Computed values

kesterite Ag<sub>2</sub>S<sub>4</sub>SiZn by r2SCAN+SOC -> directionally averaged hole effective mass (harmonic mean) 0.963 mₑ